According to transition-state theory on rev-vdW-DF2//r2SCAN+rVV10, the reaction O-[C3H9Si]* + MoO2Cl2 → O-MoOCl2(O[C3H9Si])* at a full inhibitor layer of (dimethylamino)trimethylsilane (bound by SiMe3(NMe2) + H* → SiC3H9* + C2H7N; 2.7 per nm²) on amorphous Al2O3 with 7.2 OH per 100 Å² of surface (in-plane cell area 1.11 nm², pressure of the gas 10 Pa) (remark: not checked against measurements; one patch of a glass that a learned potential made; the slab has a lower form; with estimated vibrations) has a log10 k_fwd (k_fwd in s⁻¹, adsorbed reactant) at 400 °C of 2.8. According to transition-state theory on ωB97M-V//r2SCAN+rVV10, the reaction O-[C4H12NSi]* + Hf(NMe2)4 → O-Hf(NMe2)3* + [C4H12NSi]NMe2 (Hf(NMe2)4 = tetrakis(dimethylamido)hafnium) at a full inhibitor layer of bis(dimethylamino)dimethylsilane (bound by SiMe2(NMe2)2 + H* → SiC4H12N* + C2H7N; 2.0 per nm²), less one molecule per cell, on β-Si3N4(0001) with 6.0 OH and 6.0 NH per nm² (1.50 nm² cell, gas at 10 Pa) (remark: not checked against measurements; a structure isn't fully relaxed; an upper limit; from a constrained structure, not a true saddle; the slab has a lower form; the true top may be higher; with estimated vibrations) has a log10 k_fwd (k_fwd in s⁻¹, adsorbed reactant) at 250 °C of -6.7. At the transition-state theory on HSE06-D3(BJ)//r2SCAN+rVV10 level, the reaction O-H* + Hf(NMe2)4 → O-Hf(NMe2)3* + HNMe2 (Hf(NMe2)4 = tetrakis(dimethylamido)hafnium) at a full inhibitor layer of methanethiol (bound by MeSH + OH* → CH3S* + H2O; 3.3 per nm²), less one molecule per cell, on amorphous HfO2 with 6.7 OH per 100 Å² of surface (in-plane cell area 1.19 nm², pressure of the gas 10 Pa) (remark: not checked against measurements; one patch of a glass that a learned potential made; with estimated vibrations) shows a log10 k_fwd (k_fwd in s⁻¹, adsorbed reactant) at 250 °C of 12.3 and a log10 of the reactive uptake coefficient at 250 °C of 0.0. According to transition-state theory on rev-vdW-DF2//r2SCAN+rVV10, the reaction [C2H3O2]* + Ta(NMe2)5 → NMe2* + [C2H3O2]Ta(NMe2)4* (Ta(NMe2)5 = pentakis(dimethylamido)tantalum) at a full inhibitor layer of acetic acid (bound by AcOH → C2H3O2* + ½ H2; 7.6 per nm²) on bare Ru(0001) surface (in-plane cell area 1.57 nm², pressure of the gas 10 Pa) (remark: not checked against measurements; a surface atom is drawn up, over an unknown barrier; from a constrained structure, not a true saddle; with estimated vibrations) has a log10 k_fwd (k_fwd in s⁻¹, adsorbed reactant) at 250 °C of -60.0.